compound	space group	system	method	E_vac − E_F [eV]
tetragonal PdZn3	I4/mmm	(1 1 2) slab	r2SCAN	4.7
orthorhombic BaPtIn2	Cmcm	(0 1 0) slab	r2SCAN	2.2
hexagonal Hf2NiAl3	P6_3/mmc	(21-30) slab	r2SCAN	4.1
Fe2GeSi	P4/mmm	(103) surface, no spin	r2SCAN	4.8
tetragonal TiAuAl2	P4/mmm	(1 0 1) slab	r2SCAN	4.3
tetragonal Nb4NiSi	P4/mcc	(2 0 1) slab, no spin	r2SCAN	3.9
orthorhombic PtIrO4	Cmmm	(1 1 0) slab	r2SCAN	6.8
ZrWMo	Imma	(101) surface	r2SCAN	3.0
monoclinic V3W4Mo4	C2/m	(5 1 0) slab	r2SCAN	4.1
rhombohedral LaIr3	R-3m	(01-12) slab	r2SCAN	4.0
tetragonal V3CrIr4	P4/mmm	(2 0 1) slab	r2SCAN	4.7
monoclinic Y6C2N	C2/m	(4 0 -1) slab	LDA	3.3
trigonal Ti6Sn2N	P-3m1	(02-21) slab	r2SCAN	4.0
orthorhombic Mg2Cu	Fddd	(0 1 1) slab	r2SCAN	3.7
rhombohedral Y2Co3Si	R-3m	(01-12) slab, no spin	PBEsol	3.4
tetragonal Nb3Ga	P4_2/n	(1 2 0) slab	r2SCAN	4.2